Calculations on a neutral boron interstitial (Bᵢ) in Ga₂Pt₄Sr [P4₂/mnm, no. 136] (relative to the pure elements, supercell of 28 atoms) with DFT-r2SCAN yield a defect formation energy of 0.85 eV.
With GAM, we obtain for a neutral Ti-on-La antisite in LaYTiO5 [P1] (32-atom cell) a net spin moment of the cell of 1 μB and a largest spin moment on one atom of 0.670 μB.
With DFT-r2SCAN, we obtain for a tungsten atom occupying a tantalum lattice site (W_Ta) (site 2 of 3) in NbTa₆N₇ [Pm, no. 6] (sublattice concentration 1/12) a density of states within about 0.4 eV of the Fermi level of 0.095 states/eV per atom.
Calculations on ordered Sr₀.₅Ca₁.₅AgPd [P4̄m2, no. 115] with DFT-r2SCAN (remark: doubtful) yield an energy of mixing from SrCa3Pd4 and SrCa3Ag4 in the P4/mmm structure of -6.903 meV/atom.
Calculations on the (100) surface of Pt5Au4 [I4/mmm] (8.5 Å film) with vdW-DF3-opt2 yield a density of states within about 0.2 eV of the Fermi level of 1.203 states/eV per atom.
With DFT-HSE06, we obtain for P substituting for O (site 2 of 2) in CaNi4O8 [R-3m] (3.12% P) a net spin moment of the cell of 7 μB and a largest spin moment on one atom of 1.703 μB.
Calculations on a neutral indium-site vacancy (V_In) (next to 6 In, 7 La and 1 Y) in In₆YLa₅ [C2/m, no. 12] (relative to the pure elements, supercell of 24 atoms) with r2SCAN+SOC (remark: doubtful: it includes the strain energy of another functional's geometry) yield a defect formation energy of 1.64 eV.
Calculations on a neutral tellurium-site vacancy (V_Te) in Mn₃Cs₂Te₄ [Ibam, no. 72] (relative to the pure elements, supercell of 36 atoms) with PET-OMat-S (machine-learned potential) (remark: not the ground state) yield a defect formation energy of 2.87 eV.
Calculations on the Ga₄Ba₃Si₂ (110) surface [C2/m, no. 12] (12.1-Å-thick slab) with DFT-PBEsol yield a density of states within about 0.2 eV of the Fermi level of 0.558 states/eV per atom.
With MGGAC, we obtain for the IrMgP (100) surface [Pnma, no. 62] (9.5-Å-thick slab) a density of states within about 0.2 eV of the Fermi level of 0.352 states/eV per atom.
With DFT-r2SCAN, we obtain for the Ga₃ZnY₄ (010) surface [Imm2, no. 44] (6.4-Å-thick slab) a density of states within about 0.2 eV of the Fermi level of 1.035 states/eV per atom.
With DFT-r2SCAN, we obtain for a neutral boron interstitial (Bᵢ) in GaHf₃N₂ [P6₃/mmc, no. 194] (simulation box of 48 atoms) a density of states within about 0.4 eV of the Fermi level of 0.272 states/eV per atom.